First-principles data

Formula; Symmetry; Method; Electron effective mass [m₀]
Sc2InAlN4; R-3m; r2SCAN; 0.55
AcSBr; P4/nmm; HSE06; 0.59
Zn2CdHg3O6; P1; HSE06; 0.08
BaCa3H4N4; I4mm; TASK; 0.40